First-principles data

## [Ca(C5H7O2)(H2O)5]+ in aqueous media, pentagonal bipyramidal, singlet, ligand bound by 2 carbonyl O; ligand, in any protonation state: acetylacetonate
B3LYP-D4/C-PCM with no outer waters results
bond length from Ca to the ligand's carbonyl O: 2.331 Å
shortest bond length from Ca to water: 2.412 Å
longest bond length from Ca to water: 2.463 Å